| Crystal | System | Theory | Remark | Total net Bader charge summed over the adsorbate atoms [e] | ΔΦ_ads [eV] | Highest adsorbate normal-mode frequency (harmonic approximation) [cm-1] |
|---|---|---|---|---|---|---|
| N2H4 adsorbed on Ir(111) precovered with 1.9 (EtCp) per nm² | 1.61 nm² cell | rev-vdW-DF2 | - | 0.19 | -0.04 | 3370 |
| CH2OH adsorbed on Cl-precovered Ru(0001) with 5.9 Cl atoms per nm² | surface cell area 1.02 nm² | rev-vdW-DF2 | - | -0.17 | -0.02 | 3173 |
| SiH3SiH2 adsorbate on CoSi2(111) (Si termination) precovered with acetylacetonate at 3.4 nm⁻² | 1.49 nm² cell, acac: acetylacetonate | rev-vdW-DF2 | the surface itself rearranges; the layer has a lower arrangement that the search missed | -0.26 | -0.10 | 2205 |
| (CH3)3CNH2 adsorbed on Rh(111) precovered with 3.0 CH2CHCH2 per nm² | 1.01 nm² cell | rev-vdW-DF2 | the layer rearranges into a higher form than its reference, and a lower one may exist | 0.13 | -0.60 | 3389 |
| H2 adsorbed on Mo(110) precovered with 2.3 acac per nm² | 1.75 nm² cell, acac: acetylacetonate | rev-vdW-DF2 | the layer has a lower arrangement that the search missed | -0.21 | -0.07 | 2247 |
| adsorbed SiH3SiH2SiH2 on CoSi(100) (mixed Co/Si termination, CH2CHCH2 precoverage 3.4 nm⁻²) | surface cell area 1.17 nm² | rev-vdW-DF2 | the layer rearranges into a higher form than its reference, and a lower one may exist | 0.02 | 0.20 | 2120 |
| Ni(tmeda) adsorbed on Si-terminated NiSi2(111) precovered with 5.2 Cl per nm² | 1.15 nm² cell, tmeda: tetramethylethylenediamine | rev-vdW-DF2 | - | 0.19 | -0.96 | 3050 |
| SiH2I2 adsorbed on Si-terminated tetragonal MoSi2(112) precovered with 2.4 (CH3)3CN per nm² | surface cell area 1.65 nm² | rev-vdW-DF2 | - | 0.01 | 0.22 | 2203 |
| SiH2I adsorbed at 5.7 I nm⁻² precoverage on the Ni-terminated δ-Ni2Si(100) surface (axes b<a<c) | surface cell area 1.05 nm² | rev-vdW-DF2 | an adsorbed state may be short-lived | 0.18 | -0.21 | 2149 |
| Ru(Me-amd)2(CO)2 adsorbed on Al-terminated RuAl(100) precovered with 2.5 CH3 per nm² | 1.61 nm² cell, Me-amd: N,N'-dimethylacetamidinate | rev-vdW-DF2 | - | -2.02 | -0.97 | 3093 |
| Ni(CH2CHCH2)2 adsorbed on Ni/Si-terminated NiSi(111) precovered with 1.7 CH2CHCH2 per nm² | 1.16 nm² cell | rev-vdW-DF2 | the layer rearranges into a higher form than its reference, and a lower one may exist | -2.10 | -0.20 | 3102 |
| Si3H8 adsorbed on Ru/Si-terminated CsCl-type RuSi(110) precovered with 7.2 Cl per nm² | 0.97 nm² cell | rev-vdW-DF2 | the surface itself rearranges; the layer rearranges into a higher form than its reference, and a lower one may exist; it may split as it lands | 0.42 | -0.63 | 2181 |
| SiH3SiHSiH3 adsorbed on Si-terminated IrSi(011) (axes b < a < c) precovered with 2.5 CH2CHCH2 per nm² | surface cell area 1.57 nm² | rev-vdW-DF2 | the layer rearranges into a higher form than its reference, and a lower one may exist; an adsorbate has partly split | 0.57 | 0.01 | 2141 |